Relaxed structures from a DFT study of Ti on Zn's site in MgZn3Se4 (P-43m)

They can include metastable forms and reference structures, such as a clean host or a free molecule. Learned potentials proposed many of the starting structures, and made any amorphous part.

A periodic cell (Mg6Se24TiZn17, net moment 2 μB), relaxed in HSE06:
48
Lattice="-5.7376 -5.7376 5.7376 -5.7376 5.7376 5.7376 -5.7376 0 -11.4751" pbc="T T T"
Se -10.028 -1.485 -7.178
Se -7.268 1.404 -7.15
Zn -8.576 -2.88 -5.754
Mg -5.738 -0.019 -5.725
Zn -8.641 2.858 -5.721
Se -9.949 -4.332 -4.323
Se -7.201 -1.477 -4.261
Se -10.025 1.455 -4.253
Ti -11.478 -2.865 -2.867
Zn -5.737 -2.87 -2.852
Zn -8.572 0.023 -2.865
Zn -2.87 -0.008 -2.869
Zn -11.476 2.873 -2.868
Se -7.203 -4.281 -1.464
Se -4.275 -1.459 -1.458
Se -12.928 1.455 -1.484
Se -7.18 1.489 -1.467
Se -10.006 4.276 -1.469
Se -9.942 -1.409 -1.41
Zn -8.574 -2.866 0.021
Mg -11.466 0.022 0.013
Mg -5.742 0.001 0.001
Zn -8.607 2.871 -0.004
Se -12.926 -1.485 1.441
Se -9.997 -4.28 1.453
Se -7.191 -1.458 1.487
Se -1.472 -1.463 1.47
Se -10.008 1.484 1.475
Se -4.274 1.456 1.464
Se -7.204 4.276 1.458
Zn -11.462 -2.873 2.845
Zn -5.753 -2.873 2.89
Zn -14.312 -0.033 2.859
Zn -8.608 0.006 2.868
Zn -2.904 -0.034 2.878
Zn -5.739 2.868 2.852
Se -7.218 -4.279 4.284
Se -10.026 -1.457 4.25
Se -7.206 1.484 4.261
Se -4.277 4.262 4.262
Zn -8.642 -2.866 5.714
Mg -11.474 0.001 5.739
Mg -5.751 0.022 5.725
Zn -8.608 2.872 5.74
Mg -5.742 5.719 5.727
Se -7.274 -1.41 7.147
Se -10.033 1.489 7.204
Zn -8.643 0.022 8.601

A periodic cell (Mg6Se24TiZn17, charge -2, net moment 2 μB), relaxed in HSE06:
48
Lattice="-5.7376 -5.7376 5.7376 -5.7376 5.7376 5.7376 -5.7376 0 -11.4751" pbc="T T T"
Se -7.32 1.436 -7.136
Mg -5.78 0.016 -5.757
Mg -11.451 -5.662 -5.726
Zn -8.656 -2.743 -5.681
Zn -8.743 2.83 -5.682
Se -10.043 -4.181 -4.218
Se -7.194 -1.396 -4.213
Se -10.12 1.44 -4.173
Zn -2.87 -0.013 -2.92
Zn -8.57 0.071 -2.823
Zn -11.559 2.951 -2.823
Ti -11.586 -2.59 -2.735
Zn -13.477 -0.861 -2.07
Se -4.291 -1.438 -1.503
Se -7.178 1.543 -1.451
Se -10.011 4.338 -1.471
Se -13.012 1.689 -1.398
Se -9.759 -1.407 -1.33
Mg -11.649 -0.141 -0.241
Mg -5.76 0.004 -0.018
Zn -8.679 2.871 -0.002
Zn -8.475 -2.894 0.061
Se -10.018 -4.257 1.434
Se -1.491 -1.401 1.418
Se -10.127 1.415 1.361
Se -4.29 1.468 1.428
Se -7.214 4.284 1.396
Se -13.024 -1.473 1.487
Se -7.17 -1.426 1.522
Zn -5.662 -2.892 2.813
Zn -11.502 -2.818 2.818
Zn -8.669 0.058 2.812
Zn -11.467 2.855 2.834
Zn -5.762 2.884 2.837
Zn -2.9 -0.016 2.88
Zn -14.352 0.063 2.853
Se -7.194 -4.303 4.19
Se -10.055 -1.434 4.203
Se -7.282 1.533 4.219
Se -4.352 -1.405 4.286
Se -12.886 1.443 4.276
Se -4.382 4.236 4.315
Zn -8.648 -2.919 5.593
Mg -5.836 0.067 5.705
Mg -11.376 0.062 5.794
Zn -8.702 2.865 5.779
Se -7.346 -1.448 6.931
Se -9.925 1.439 7.28

A periodic cell (Mg6Se24TiZn17, charge -4, net moment 2 μB), relaxed in HSE06 with forces of up to 0.12 eV/Å left:
48
Lattice="-5.7376 -5.7376 5.7376 -5.7376 5.7376 5.7376 -5.7376 0 -11.4751" pbc="T T T"
Se -7.277 -1.394 -9.915
Se -7.293 1.421 -7.17
Se -9.945 -1.49 -6.992
Zn -8.391 -2.974 -5.757
Zn -8.606 3.083 -5.85
Mg -5.722 0.04 -5.675
Mg -11.479 5.629 -5.731
Mg -11.255 -0.081 -5.244
Se -9.889 -4.437 -4.399
Se -9.914 1.819 -4.358
Se -7.051 -1.585 -4.318
Ti -11.648 -3.008 -3.166
Zn -11.429 2.912 -2.887
Se -10.381 -0.958 -2.773
Zn -2.948 -0.056 -2.841
Zn -8.059 -1.151 -1.861
Se -7.25 -4.261 -1.489
Se -12.782 1.367 -1.512
Se -7.181 1.659 -1.542
Se -10.01 4.362 -1.464
Se -4.259 -1.565 -1.434
Mg -10.982 -0.345 -0.316
Mg -6.122 -0.247 -0.2
Zn -8.54 2.944 -0.04
Zn -9.042 -2.012 0.317
Se -12.802 -1.348 1.251
Se -4.48 1.3 1.373
Se -9.875 1.418 1.387
Se -9.941 -4.28 1.486
Se -7.169 4.305 1.526
Se -7.049 -1.443 1.847
Zn -11.488 -2.812 2.725
Zn -14.185 -0.089 2.839
Zn -11.409 2.703 2.816
Zn -3.037 0.024 2.922
Zn -5.773 2.772 2.872
Zn -8.505 0.102 2.985
Zn -5.685 -2.896 3.139
Se -10.076 -1.387 4.198
Se -7.263 -4.351 4.37
Se -7.066 1.428 4.488
Zn -8.893 -2.957 5.641
Mg -11.542 0.05 5.702
Zn -8.559 2.878 5.785
Se -7.531 -1.494 7.003
Se -10.075 1.535 7.232
Zn -8.584 0.093 8.538
Se -10.05 -1.389 9.836

A periodic cell (Mg6Se24TiZn17, charge -3, net moment 3 μB), relaxed in HSE06:
48
Lattice="-5.7376 -5.7376 5.7376 -5.7376 5.7376 5.7376 -5.7376 0 -11.4751" pbc="T T T"
Se -7.33 1.438 -7.183
Mg -5.778 0.065 -5.807
Mg -11.45 -5.644 -5.694
Zn -8.727 2.801 -5.718
Zn -8.659 -2.754 -5.641
Se -10.059 -4.161 -4.194
Se -7.168 -1.367 -4.222
Se -10.132 1.439 -4.182
Zn -2.873 -0.027 -2.923
Zn -8.574 0.073 -2.825
Zn -11.557 2.96 -2.82
Ti -11.531 -2.538 -2.659
Zn -13.481 -0.87 -2.081
Se -4.301 -1.443 -1.5
Se -7.165 1.544 -1.455
Se -9.998 4.348 -1.483
Se -13.005 1.722 -1.379
Se -9.697 -1.392 -1.285
Mg -11.666 -0.179 -0.288
Mg -5.77 -0.001 -0.01
Zn -8.686 2.867 -0.021
Zn -8.438 -2.895 0.07
Se -10.136 1.413 1.344
Se -10.002 -4.267 1.434
Se -1.504 -1.397 1.425
Se -4.298 1.472 1.417
Se -7.217 4.273 1.39
Se -13.037 -1.489 1.475
Se -7.15 -1.424 1.562
Zn -5.655 -2.903 2.849
Zn -11.504 -2.823 2.789
Zn -14.354 0.084 2.817
Zn -8.672 0.073 2.807
Zn -11.474 2.855 2.822
Zn -5.755 2.879 2.839
Zn -2.928 -0.01 2.902
Se -7.202 -4.326 4.19
Se -10.073 -1.427 4.168
Se -7.283 1.534 4.229
Se -4.358 -1.419 4.317
Se -12.876 1.439 4.27
Se -4.405 4.237 4.327
Zn -8.654 -2.905 5.569
Mg -5.868 0.033 5.731
Mg -11.378 0.051 5.782
Zn -8.697 2.873 5.785
Se -7.352 -1.504 6.942
Se -9.938 1.44 7.272

A periodic cell (Mg6Se24TiZn17, charge -1, net moment 1 μB), relaxed in HSE06:
48
Lattice="-5.7376 -5.7376 5.7376 -5.7376 5.7376 5.7376 -5.7376 0 -11.4751" pbc="T T T"
Se -7.298 1.47 -7.153
Mg -5.764 0.017 -5.756
Mg -11.452 -5.657 -5.715
Zn -8.69 -2.778 -5.669
Zn -8.745 2.834 -5.67
Se -10.085 -4.164 -4.177
Se -7.209 -1.408 -4.239
Se -10.117 1.438 -4.179
Zn -2.867 -0.019 -2.915
Zn -8.578 0.06 -2.847
Zn -11.56 2.934 -2.829
Ti -11.684 -2.517 -2.735
Zn -13.519 -0.758 -2.085
Se -4.287 -1.439 -1.498
Se -7.195 1.522 -1.462
Se -10.022 4.318 -1.475
Se -9.845 -1.445 -1.365
Se -13.016 1.639 -1.388
Mg -11.582 -0.051 -0.144
Mg -5.759 0.001 -0.022
Zn -8.658 2.879 -0.004
Zn -8.496 -2.921 0.052
Se -10.023 -4.261 1.445
Se -1.481 -1.419 1.42
Se -10.085 1.44 1.401
Se -4.29 1.467 1.436
Se -7.205 4.288 1.402
Se -13.009 -1.459 1.461
Se -7.186 -1.438 1.493
Zn -5.661 -2.894 2.788
Zn -11.502 -2.822 2.828
Zn -8.645 0.037 2.831
Zn -2.893 -0.021 2.849
Zn -11.474 2.871 2.845
Zn -5.754 2.896 2.839
Zn -14.365 0.053 2.852
Se -7.18 -4.304 4.186
Se -10.046 -1.442 4.226
Se -7.262 1.532 4.226
Se -4.328 -1.412 4.27
Se -12.898 1.441 4.264
Se -4.348 4.256 4.322
Zn -8.662 -2.966 5.579
Mg -5.795 0.08 5.678
Mg -11.383 0.072 5.795
Zn -8.705 2.857 5.776
Se -7.298 -1.484 6.933
Se -9.91 1.425 7.283

A periodic cell (Mg6Se24TiZn17, charge +2), relaxed in DD-RSH-CAM:
48
Lattice="-5.7376 -5.7376 5.7376 -5.7376 5.7376 5.7376 -5.7376 0 -11.4751" pbc="T T T"
Se -7.173 1.51 -7.245
Zn -8.546 -2.786 -5.8
Mg -5.683 -0.01 -5.717
Zn -8.669 2.952 -5.677
Se -7.179 -1.455 -4.286
Se -10.02 1.455 -4.288
Se -12.928 4.26 -4.282
Se -10.047 -4.222 -4.226
Se -12.911 -1.51 -4.225
Ti -11.48 -2.863 -2.865
Zn -2.87 -0.018 -2.869
Zn -8.533 0.064 -2.94
Zn -11.475 2.871 -2.87
Zn -5.737 2.867 -2.832
Se -7.178 -4.263 -1.472
Se -10.044 -1.508 -1.511
Se -4.272 -1.459 -1.459
Se -12.932 1.457 -1.451
Se -10.024 4.261 -1.456
Se -7.21 1.454 -1.448
Mg -11.501 0.021 0.034
Mg -5.735 -0.008 -0.01
Mg -0.056 -0.008 -0.019
Zn -8.605 2.862 0.017
Zn -8.541 -2.954 0.072
Se -7.203 -1.451 1.446
Se -10.028 -4.268 1.483
Se -12.934 -1.455 1.475
Se -10.005 1.44 1.452
Se -4.299 1.474 1.471
Se -7.206 4.277 1.459
Zn -5.739 -2.871 2.83
Zn -2.927 -0.06 2.771
Zn -8.607 -0.013 2.869
Zn -11.43 2.867 2.861
Zn -5.785 2.866 2.875
Zn -14.288 -0.057 2.966
Se -7.187 -4.268 4.254
Se -4.282 -1.456 4.264
Se -10.014 -1.45 4.291
Se -7.208 1.439 4.286
Se -4.301 4.284 4.286
Zn -8.677 -2.956 5.662
Mg -11.482 -0.007 5.749
Mg -5.715 0.019 5.706
Zn -8.61 2.863 5.718
Se -10.005 1.454 7.184
Zn -8.681 0.064 8.677

A periodic cell (Mg6Se24TiZn17, charge +1, net moment 1 μB), relaxed in DD-RSH-CAM with forces of up to 0.19 eV/Å left:
48
Lattice="-5.7376 -5.7376 5.7376 -5.7376 5.7376 5.7376 -5.7376 0 -11.4751" pbc="T T T"
Se -7.197 -1.462 -10.013
Se -7.234 1.47 -7.212
Zn -8.564 -2.837 -5.772
Mg -5.715 0.002 -5.74
Zn -8.654 2.901 -5.704
Se -9.984 -4.263 -4.258
Se -7.179 -1.452 -4.289
Se -10.031 1.451 -4.278
Ti -11.48 -2.868 -2.865
Zn -8.558 0.04 -2.906
Zn -2.87 -0.013 -2.869
Zn -11.476 2.873 -2.869
Zn -5.729 2.866 -2.865
Se -7.178 -4.274 -1.465
Se -9.977 -1.476 -1.478
Se -4.28 -1.458 -1.456
Se -12.922 1.451 -1.459
Se -7.193 1.468 -1.46
Se -10.018 4.276 -1.463
Zn -8.559 -2.911 0.04
Mg -11.47 0.004 0.009
Mg -5.742 -0.005 -0.008
Mg -0.025 0.004 0.005
Zn -8.605 2.87 0.003
Se -10.016 -4.28 1.462
Se -12.927 -1.466 1.45
Se -7.194 -1.456 1.461
Se -10.008 1.453 1.451
Se -4.299 1.464 1.464
Se -7.198 4.279 1.457
Zn -2.917 -0.037 2.828
Zn -5.747 -2.873 2.865
Zn -14.299 -0.036 2.908
Zn -8.607 -0.002 2.868
Zn -11.451 2.869 2.862
Zn -5.763 2.869 2.874
Se -7.198 -4.281 4.274
Se -10.021 -1.454 4.277
Se -4.29 -1.465 4.288
Se -7.207 1.451 4.286
Se -4.301 4.287 4.288
Zn -8.655 -2.912 5.695
Mg -11.475 -0.004 5.746
Mg -5.747 0.004 5.73
Zn -8.609 2.87 5.732
Se -7.24 -1.476 7.216
Se -10.021 1.467 7.196
Zn -8.656 0.04 8.643

A periodic cell (Mg6Se24TiZn17, net moment 2 μB), relaxed in DD-RSH-CAM:
48
Lattice="-5.7376 -5.7376 5.7376 -5.7376 5.7376 5.7376 -5.7376 0 -11.4751" pbc="T T T"
Se -10.035 -1.479 -7.171
Se -7.263 1.393 -7.14
Zn -8.576 -2.88 -5.754
Mg -5.738 -0.022 -5.723
Zn -8.64 2.857 -5.721
Se -9.954 -4.343 -4.333
Se -7.196 -1.473 -4.265
Se -10.032 1.449 -4.259
Ti -11.478 -2.868 -2.867
Zn -5.737 -2.87 -2.851
Zn -8.572 0.026 -2.865
Zn -2.87 -0.006 -2.869
Zn -11.476 2.874 -2.868
Se -7.199 -4.287 -1.458
Se -4.281 -1.453 -1.452
Se -12.922 1.449 -1.478
Se -7.173 1.483 -1.46
Se -10.012 4.282 -1.463
Se -9.946 -1.398 -1.4
Zn -8.575 -2.866 0.022
Mg -11.465 0.024 0.015
Mg -5.742 0.001 0.001
Zn -8.607 2.871 -0.004
Se -10.003 -4.287 1.447
Se -12.919 -1.479 1.434
Se -7.184 -1.452 1.481
Se -1.466 -1.457 1.464
Se -10.014 1.479 1.471
Se -4.278 1.45 1.458
Se -7.198 4.282 1.451
Zn -11.462 -2.873 2.845
Zn -5.753 -2.873 2.891
Zn -14.312 -0.031 2.859
Zn -8.608 0.008 2.868
Zn -2.903 -0.032 2.878
Zn -5.739 2.868 2.85
Se -7.212 -4.286 4.29
Se -10.033 -1.451 4.256
Se -7.201 1.48 4.265
Se -4.282 4.266 4.266
Zn -8.641 -2.866 5.714
Mg -11.475 0.001 5.739
Mg -5.751 0.024 5.723
Zn -8.608 2.872 5.74
Mg -5.742 5.717 5.725
Se -7.269 -1.4 7.137
Se -10.04 1.483 7.197
Zn -8.642 0.025 8.602

A periodic cell (Mg6Se24TiZn17, charge -1, net moment 1 μB), relaxed in DD-RSH-CAM:
48
Lattice="-5.7376 -5.7376 5.7376 -5.7376 5.7376 5.7376 -5.7376 0 -11.4751" pbc="T T T"
Se -7.313 1.415 -7.122
Zn -8.67 -2.777 -5.681
Mg -5.772 -0.003 -5.733
Zn -8.698 2.86 -5.695
Se -10.034 -4.239 -4.24
Se -7.206 -1.422 -4.223
Se -10.085 1.444 -4.209
Zn -2.878 -0.022 -2.891
Zn -11.519 2.937 -2.865
Ti -11.595 -2.686 -2.795
Zn -8.583 0.053 -2.822
Zn -13.777 -0.51 -2.348
Se -4.284 -1.456 -1.462
Se -10.023 4.32 -1.463
Se -7.167 -4.287 -1.444
Se -7.173 1.518 -1.447
Se -12.96 1.635 -1.395
Se -9.877 -1.386 -1.341
Mg -11.579 -0.026 -0.094
Zn -8.531 -2.878 0.044
Mg -5.746 0.004 -0.01
Zn -8.649 2.875 -0.007
Se -10.024 -4.274 1.444
Se -1.492 -1.425 1.429
Se -10.072 1.445 1.415
Se -4.289 1.473 1.436
Se -7.209 4.303 1.403
Se -12.991 -1.456 1.463
Se -7.159 -1.449 1.495
Zn -5.665 -2.927 2.813
Zn -11.493 -2.833 2.823
Zn -8.624 0.023 2.83
Zn -5.767 2.898 2.819
Zn -14.344 0.033 2.875
Zn -2.903 -0.022 2.875
Zn -11.471 2.863 2.866
Se -7.206 -4.291 4.22
Se -10.061 -1.421 4.219
Se -7.253 1.524 4.227
Se -4.338 -1.433 4.281
Se -4.372 4.25 4.32
Zn -8.675 -2.897 5.611
Mg -5.751 -5.68 5.748
Mg -5.784 0.091 5.674
Mg -11.393 0.065 5.793
Zn -8.685 2.826 5.795
Se -7.3 -1.418 6.949
Se -9.898 1.37 7.313

A periodic cell (Mg6Se24TiZn17, charge -2, net moment 2 μB), relaxed in DD-RSH-CAM with forces of up to 0.11 eV/Å left:
48
Lattice="-5.7376 -5.7376 5.7376 -5.7376 5.7376 5.7376 -5.7376 0 -11.4751" pbc="T T T"
Se -7.312 1.419 -7.131
Mg -5.779 0.008 -5.755
Mg -11.457 -5.658 -5.728
Zn -8.664 -2.735 -5.679
Zn -8.736 2.842 -5.692
Se -10.05 -4.189 -4.225
Se -7.189 -1.392 -4.212
Se -10.123 1.44 -4.187
Zn -2.87 -0.014 -2.919
Zn -8.569 0.079 -2.825
Zn -11.56 2.956 -2.829
Ti -11.575 -2.606 -2.738
Zn -13.505 -0.834 -2.078
Se -4.295 -1.436 -1.494
Se -10.014 4.34 -1.467
Se -7.169 1.539 -1.441
Se -13.01 1.696 -1.393
Se -9.75 -1.405 -1.324
Mg -11.652 -0.145 -0.247
Mg -5.759 0.003 -0.017
Zn -8.681 2.867 0
Zn -8.467 -2.898 0.067
Se -10.024 -4.265 1.43
Se -1.487 -1.397 1.405
Se -10.138 1.403 1.352
Se -4.292 1.461 1.423
Se -7.209 4.291 1.386
Se -13.019 -1.464 1.489
Se -7.158 -1.42 1.523
Zn -5.654 -2.9 2.814
Zn -11.5 -2.818 2.82
Zn -8.67 0.06 2.811
Zn -11.465 2.852 2.834
Zn -5.766 2.885 2.831
Zn -2.899 -0.021 2.877
Zn -14.353 0.068 2.857
Se -7.191 -4.306 4.194
Se -10.061 -1.426 4.211
Se -7.279 1.531 4.221
Se -4.365 -1.395 4.291
Se -12.877 1.435 4.283
Se -4.405 4.247 4.317
Zn -8.648 -2.917 5.594
Mg -5.841 0.073 5.703
Mg -11.371 0.063 5.798
Zn -8.703 2.857 5.785
Se -7.341 -1.438 6.93
Se -9.912 1.411 7.292

A periodic cell (Mg6Se24TiZn17, charge -4, net moment 2 μB), relaxed in DD-RSH-CAM:
48
Lattice="-5.7376 -5.7376 5.7376 -5.7376 5.7376 5.7376 -5.7376 0 -11.4751" pbc="T T T"
Se -7.272 -1.403 -9.913
Se -7.298 1.4 -7.149
Se -9.96 -1.484 -6.977
Zn -8.583 3.11 -5.859
Zn -8.403 -2.971 -5.748
Mg -5.717 0.04 -5.663
Mg -11.249 -0.071 -5.221
Se -9.894 -4.463 -4.415
Se -9.904 1.847 -4.377
Se -7.05 -1.571 -4.318
Ti -11.648 -3.02 -3.155
Zn -11.423 2.908 -2.875
Se -10.395 -0.919 -2.78
Zn -2.938 -0.064 -2.839
Zn -8.073 -1.108 -1.908
Se -7.259 -4.252 -1.466
Se -12.788 1.367 -1.498
Se -7.174 1.655 -1.547
Se -10.022 4.37 -1.451
Se -4.26 -1.556 -1.424
Mg -10.962 -0.329 -0.32
Mg -6.131 -0.256 -0.201
Zn -8.545 2.947 -0.044
Zn -9.017 -2.044 0.31
Se -12.785 -1.313 1.243
Se -4.488 1.288 1.364
Se -9.876 1.429 1.394
Se -9.933 -4.292 1.484
Se -7.163 4.3 1.519
Se -7.041 -1.447 1.842
Zn -11.487 -2.805 2.706
Zn -11.413 2.716 2.834
Zn -14.183 -0.09 2.851
Zn -3.048 0.015 2.92
Zn -5.777 2.76 2.868
Zn -8.506 0.1 2.985
Zn -5.684 -2.91 3.144
Se -10.093 -1.376 4.197
Se -7.257 -4.367 4.381
Se -7.058 1.423 4.501
Zn -8.91 -2.967 5.626
Mg -11.548 0.051 5.705
Mg -5.744 5.6 5.739
Zn -8.562 2.874 5.788
Se -7.532 -1.506 6.976
Se -10.076 1.526 7.231
Zn -8.568 0.084 8.53
Se -10.054 -1.388 9.829

A periodic cell (Mg6Se24TiZn17, charge -3, net moment 3 μB), relaxed in DD-RSH-CAM:
48
Lattice="-5.7376 -5.7376 5.7376 -5.7376 5.7376 5.7376 -5.7376 0 -11.4751" pbc="T T T"
Se -7.353 1.395 -7.163
Mg -5.759 0.06 -5.801
Mg -11.469 -5.651 -5.716
Zn -8.65 -2.749 -5.653
Zn -8.713 2.819 -5.702
Se -10.075 -4.168 -4.223
Se -7.17 -1.357 -4.233
Se -10.138 1.435 -4.194
Zn -2.879 -0.037 -2.92
Zn -8.556 0.109 -2.832
Zn -11.548 2.967 -2.826
Ti -11.547 -2.612 -2.671
Zn -13.516 -0.838 -2.081
Se -4.317 -1.454 -1.489
Se -9.995 4.356 -1.487
Se -7.14 1.541 -1.432
Se -12.988 1.707 -1.383
Se -9.717 -1.37 -1.311
Mg -11.675 -0.182 -0.256
Mg -5.77 -0.013 -0.002
Zn -8.688 2.857 -0.019
Zn -8.458 -2.898 0.072
Se -10.146 1.402 1.339
Se -10.009 -4.279 1.434
Se -1.5 -1.396 1.413
Se -4.302 1.47 1.405
Se -7.208 4.272 1.389
Se -13.034 -1.484 1.494
Se -7.146 -1.418 1.555
Zn -5.648 -2.91 2.834
Zn -11.492 -2.832 2.792
Zn -14.335 0.119 2.834
Zn -8.672 0.074 2.804
Zn -11.486 2.845 2.81
Zn -5.762 2.879 2.832
Zn -2.941 -0.025 2.866
Se -7.202 -4.316 4.192
Se -10.065 -1.42 4.199
Se -7.291 1.539 4.23
Se -4.361 -1.41 4.31
Se -12.864 1.451 4.296
Se -4.415 4.24 4.33
Zn -8.647 -2.896 5.586
Mg -5.856 0.064 5.702
Mg -11.381 0.055 5.798
Zn -8.704 2.87 5.791
Se -7.309 -1.476 6.954
Se -9.916 1.407 7.287

A periodic cell (Mg6Se24TiZn17, charge -1, net moment 3 μB), relaxed in DD-RSH-CAM:
48
Lattice="-5.7376 -5.7376 5.7376 -5.7376 5.7376 5.7376 -5.7376 0 -11.4751" pbc="T T T"
Mg -5.763 0.028 -11.428
Se -7.217 -1.458 -9.987
Se -7.266 1.411 -7.192
Se -10.027 -1.517 -7.135
Mg -5.731 0.033 -5.79
Zn -8.658 2.809 -5.773
Zn -8.569 -2.94 -5.716
Se -9.961 -4.336 -4.297
Se -7.162 -1.455 -4.304
Se -10.041 1.431 -4.268
Zn -5.744 -2.859 -2.864
Zn -8.553 0.02 -2.887
Zn -2.871 -0.018 -2.865
Zn -11.476 2.861 -2.871
Ti -11.416 -2.792 -2.807
Se -7.183 -4.283 -1.462
Se -12.915 1.426 -1.483
Se -7.159 1.489 -1.473
Se -10.002 4.282 -1.484
Se -4.289 -1.457 -1.444
Se -9.882 -1.363 -1.366
Zn -8.564 -2.878 0.018
Mg -11.458 0.013 0.016
Mg -5.75 0 0.009
Zn -8.606 2.878 -0.025
Se -9.991 -4.301 1.447
Se -12.939 -1.502 1.394
Se -7.173 -1.464 1.499
Se -10.01 1.492 1.464
Se -4.291 1.456 1.456
Se -7.194 4.275 1.45
Zn -11.469 -2.87 2.803
Zn -14.3 -0.014 2.824
Zn -5.756 -2.884 2.932
Zn -8.604 0.019 2.864
Zn -2.926 -0.021 2.913
Zn -5.729 2.87 2.863
Se -10.055 -1.443 4.221
Se -7.239 -4.298 4.298
Se -7.203 1.484 4.276
Se -4.32 4.292 4.291
Zn -8.66 -2.849 5.719
Mg -11.471 -0.003 5.734
Mg -5.77 -0.012 5.733
Zn -8.607 2.877 5.759
Se -7.285 -1.427 7.147
Se -10.055 1.485 7.202
Zn -8.648 0.002 8.591
